First-principles data

HfS₆Si₂ in P3̄1m
functional: r2SCAN+rVV10
effective mass of electrons: 0.54 m_e

Cl₂I₄SnZr in P1̄
functional: HSE06
effective mass of electrons: 0.39 m_e

ordered Sc₀.₂₅Ga₀.₂₅Al₀.₅N in P4̄2m
functional: r2SCAN
effective mass of electrons: 0.31 m_e

CdZn2Te3 in P31m
functional: LDA
effective mass of electrons: 0.08 m_e

Al2SeS in R3m
functional: rev-vdW-DF2
effective mass of electrons: 0.47 m_e

AsBr₃Sr₃ in Pm3̄m
functional: r2SCAN
effective mass of electrons: 0.41 m_e

BaAu2SnSe4 in I222
functional: PBEsol+D3
effective mass of electrons: 0.35 m_e

SnHgS2 in R3m
functional: r2SCAN
effective mass of electrons: 0.18 m_e

C₈CaMg₃ in Immm
functional: PBEsol
effective mass of electrons: 0.45 m_e

CdCu₂Se₃SnTe in Cm
functional: HSE06
effective mass of electrons: 0.08 m_e

ordered CdSiP₁.₅As₀.₅ in C2
functional: r2SCAN
effective mass of electrons: 0.34 m_e

BaCuLaS₂Se in Cmcm
functional: r2SCAN+D4
effective mass of electrons: 0.71 m_e

CsKRbBiF6 in R3
functional: r2SCAN+D3(BJ)-ATM
effective mass of electrons: 2.11 m_e

MgCd3HgTe5 in R3m
functional: PBEsol
effective mass of electrons: 0.04 m_e

ClF₂Rb in R3̄m
functional: LDA
effective mass of electrons: 1.32 m_e

CuIn₂PSe₂ in I4̄m2
functional: sX-LDA
effective mass of electrons: 0.08 m_e

AgO₆Sb₃ in P2/m
functional: PBEsol
remark: doubtful
effective mass of electrons: 0.73 m_e

Ag₂CuRbS₂ in I4/mmm
functional: r2SCAN
effective mass of electrons: 0.24 m_e

ordered Mg₀.₅Zn₀.₅Se in Pmn2₁
functional: LDA
effective mass of electrons: 0.14 m_e

ordered Zn₀.₂₅Cd₀.₇₅Se₀.₅Te₀.₅ in Cmm2
functional: mTASK
effective mass of electrons: 0.15 m_e

ZrGeO4 in I41md
functional: LDA
effective mass of electrons: 0.38 m_e

As₂S₂Se in R3̄m
functional: mBJ
remark: doubtful
effective mass of electrons: 0.22 m_e

ordered Rb₀.₅K₀.₅ZnP in P3̄m1
functional: HSE06
effective mass of electrons: 0.19 m_e

CuAgB2O4 in C2
functional: r2SCAN+D3(BJ)
effective mass of electrons: 0.86 m_e